Calculated properties

According to r2SCAN, Y5VB6C3 (P3m1, No. 156) has a volumetric mass density of 5.22 g cm⁻³, an energy relative to the most stable decomposition products of 195 meV per atom, an atomization energy per atom of 6.14 eV per atom and a Fermi-level density of states of 0.33 per eV per atom.
At the optB88-vdW level, Nb2SeS2 (P21/c, No. 14) shows a volumetric mass density of 5.75 g cm⁻³ and a Fermi-level density of states of 0.14 per eV per atom.
At the r2SCAN level, VMn5C3 (P2/m) shows a volumetric mass density of 6.27 g cm⁻³, an energy relative to the most stable decomposition products of 72 meV per atom, an atomization energy per atom of 4.98 eV per atom and a Fermi-level density of states of 0.49 per eV per atom.
At the r2SCAN level, CaNb2S6 (Pbcn, No. 60) shows a volumetric mass density of 3.49 g cm⁻³, an energy relative to the most stable decomposition products of 115 meV per atom and an atomization energy per atom of 4.89 eV per atom.
At the r2SCAN level, Ag3B2 (P-1, No. 2) shows a volumetric mass density of 8.57 g cm⁻³, an energy relative to the most stable decomposition products of 101 meV per atom, an atomization energy per atom of 4.10 eV per atom and a Fermi-level density of states of 0.17 per eV per atom.
According to r2SCAN, ZnSc2S4 thiospinel has a volumetric mass density of 3.26 g cm⁻³, an energy relative to the most stable decomposition products of 3 meV per atom and an atomization energy per atom of 4.88 eV per atom.
At the r2SCAN+U level, NaCoTaO4 (P1, No. 1) shows a volumetric mass density of 6.88 g cm⁻³ and an energy relative to the most stable decomposition products of 44 meV per atom.
According to r2SCAN+rVV10, MgGaAt5 (C2/m, No. 12) has a volumetric mass density of 6.77 g cm⁻³ and an energy relative to the most stable decomposition products of 12 meV per atom.
According to r2SCAN, Os2Si (C2/m) has a volumetric mass density of 16.99 g cm⁻³, an energy relative to the most stable decomposition products of 61 meV per atom, an atomization energy per atom of 7.16 eV per atom and a Fermi-level density of states of 0.43 per eV per atom.
When MoS2 (P63/mmc) is measured, the cohesive energy is 5.13 eV per atom (heats of formation). When MoS2 (molybdenite, P63/mmc) is measured, the density is 4.9 g/cm³. According to r2SCAN+rVV10, 1T'''-MoS2 (P31m) has a volumetric mass density of 4.79 g cm⁻³ and an atomization energy per atom of 4.85 eV per atom.
According to r2SCAN+rVV10, SbB2O3F3 (Cm, No. 8) has a volumetric mass density of 4.27 g cm⁻³, an energy relative to the most stable decomposition products of 51 meV per atom and an atomization energy per atom of 5.46 eV per atom.
According to r2SCAN, Sn3Si (P21/c) has a volumetric mass density of 5.04 g cm⁻³, an energy relative to the most stable decomposition products of 66 meV per atom, an atomization energy per atom of 3.55 eV per atom and a Fermi-level density of states of 0.01 per eV per atom.
At the r2SCAN level, Sc3N (R3m, No. 160) shows a volumetric mass density of 3.43 g cm⁻³, an energy relative to the most stable decomposition products of 23 meV per atom, an atomization energy per atom of 5.30 eV per atom and a Fermi-level density of states of 0.47 per eV per atom.
At the r2SCAN level, Al5B3C6 (Cm, No. 8) shows a volumetric mass density of 2.37 g cm⁻³, an energy relative to the most stable decomposition products of 147 meV per atom and an atomization energy per atom of 5.92 eV per atom.
At the r2SCAN+rVV10 level, ZnIn2SnSb4 (P-421m, No. 113) shows a volumetric mass density of 5.70 g cm⁻³, an energy relative to the most stable decomposition products of 5 meV per atom and an atomization energy per atom of 2.84 eV per atom.
When Cr2Te3 (P-31c) is measured, the density is 7 g/cm³. At the r2SCAN level, Cr2Te3 (P-31c) shows a volumetric mass density of 6.27 g cm⁻³, an energy relative to the most stable decomposition products of -9 meV per atom, an atomization energy per atom of 3.21 eV per atom and a Fermi-level density of states of 0.23 per eV per atom.
According to r2SCAN+rVV10, Ge2SiS6 (Fdd2, No. 43) has a volumetric mass density of 2.71 g cm⁻³, an energy relative to the most stable decomposition products of 11 meV per atom and an atomization energy per atom of 3.99 eV per atom.
According to r2SCAN, Co2IrSn (R-3m) has a volumetric mass density of 11.72 g cm⁻³, an energy relative to the most stable decomposition products of 50 meV per atom, an atomization energy per atom of 5.04 eV per atom and a Fermi-level density of states of 0.68 per eV per atom.
According to r2SCAN, Ti2CrSn4 (P21/m) (no spin) has a volumetric mass density of 7.38 g cm⁻³, an atomization energy per atom of 3.72 eV per atom and a Fermi-level density of states of 0.612 per eV per atom.
According to PBEsol, Nb3Mn3GeSiB (P-6, No. 174) has a volumetric mass density of 8.01 g cm⁻³, an energy relative to the most stable decomposition products of 8 meV per atom and a Fermi-level density of states of 0.42 per eV per atom.
At the r2SCAN level, GeNbO4 (R-3m, No. 166) shows a volumetric mass density of 5.22 g cm⁻³, an energy relative to the most stable decomposition products of 354 meV per atom, an atomization energy per atom of 5.63 eV per atom and a Fermi-level density of states of 0.22 per eV per atom.
At the PBEsol level, LaFeGeH (P4/nmm, No. 129) shows a volumetric mass density of 7.02 g cm⁻³, an energy relative to the most stable decomposition products of 50 meV per atom and a Fermi-level density of states of 0.19 per eV per atom.
At the PBEsol level, Sc3Zr3CoSb2 (P-62m, No. 189) shows a volumetric mass density of 6.29 g cm⁻³, an energy relative to the most stable decomposition products of 34 meV per atom and a Fermi-level density of states of 1.48 per eV per atom.
At the r2SCAN level, Zn3In2N4 (P63/mmc, No. 194) shows a volumetric mass density of 6.59 g cm⁻³, an energy relative to the most stable decomposition products of 63 meV per atom, an atomization energy per atom of 3.15 eV per atom and a Fermi-level density of states of 0.00 per eV per atom.
At the r2SCAN level, Ni3Cu13 (Amm2, No. 38) shows a volumetric mass density of 9.28 g cm⁻³, an energy relative to the most stable decomposition products of 27 meV per atom, an atomization energy per atom of 4.00 eV per atom and a Fermi-level density of states of 0.45 per eV per atom.
At the r2SCAN level, IrSiO4 (P1, No. 1) shows a volumetric mass density of 6.74 g cm⁻³, an energy relative to the most stable decomposition products of 135 meV per atom, an atomization energy per atom of 5.71 eV per atom and a Fermi-level density of states of 0.22 per eV per atom.
According to r2SCAN+rVV10, Cu4AuPO4 (P-1, No. 2) has a volumetric mass density of 7.78 g cm⁻³, an energy relative to the most stable decomposition products of 48 meV per atom and an atomization energy per atom of 4.60 eV per atom.
According to optB86b-vdW, As2TeS2 (Cm, No. 8) has a volumetric mass density of 4.34 g cm⁻³ and an energy relative to the most stable decomposition products of 73 meV per atom.
At the r2SCAN level, Ti2RuO6 (P21/c) shows a volumetric mass density of 5.23 g cm⁻³, an energy relative to the most stable decomposition products of 14 meV per atom, an atomization energy per atom of 6.24 eV per atom and a Fermi-level density of states of 0.17 per eV per atom.
At the r2SCAN level, NaLiHgO2 (P4/nmm, No. 129) shows a volumetric mass density of 5.96 g cm⁻³, an energy relative to the most stable decomposition products of 2 meV per atom and an atomization energy per atom of 3.10 eV per atom.
At the r2SCAN level, GaTaO2 (Cmcm, No. 63) shows a volumetric mass density of 7.85 g cm⁻³, an energy relative to the most stable decomposition products of 45 meV per atom, an atomization energy per atom of 6.28 eV per atom and a Fermi-level density of states of 0.08 per eV per atom.
At the r2SCAN+rVV10 level, Rh2SbTe6 (Pm, No. 6) shows a volumetric mass density of 7.60 g cm⁻³, an energy relative to the most stable decomposition products of 55 meV per atom, an atomization energy per atom of 3.59 eV per atom and a Fermi-level density of states of 0.41 per eV per atom.